Computed values

* thermal ALD of NiSi2 on Si-terminated NiSi2(111) using NiCl2 and then SiH3N(CH3)2, doses: 10 Pa for 2 s then 100 Pa for 10 s, with 5 s purges: a mean-field microkinetic model on rev-vdW-DF2 (worse than guessing on published processes) (remark: this model missed its lab check; growth from the precursor alone may be false; some by-products' volatility is assumed; saturation is unsure, as dense layers rebuild the surface; self-limited growth, off the film's composition; growth may be false, as a reactant would probably just condense) net Ni growth per cycle at 100 °C 1.2 atoms/nm², net Si growth per cycle at 100 °C 1.2 atoms/nm²